Within PBEsol, Pd randomly substituted for Cu in copper dialuminide [I4/mcm, No. 140] (2.9 per 100 lattice sites, or 9% of the Cu sites) is found to have a typical distance from Pd to the nearest Pd of 4.72 Å, a typical distance from Pd to the nearest Cu of 2.50 Å, a typical distance from Pd to the nearest Al of 2.57 Å, a typical distance from Cu to the nearest Cu of 2.42 Å, a typical distance from Cu to the nearest Al of 2.54 Å and a typical distance from Al to the nearest Al of 2.71 Å.